{"formula": "SrCoRuO5", "sg": "No. 15", "xc": "r2SCANh", "electronic band gap (r2SCANh hybrid meta-GGA) [eV]": 1.35, "r²SCANh direct–fundamental gap difference [eV]": 0.34}